DFT results

SnZr4C2Se [P-6m2]
functional: r²SCAN
cell volume per atom: 17.3 Å3/atom

Fe2Cs9Se7 [P213]
functional: r²SCAN+rVV10
cell volume per atom: 38.5 Å3/atom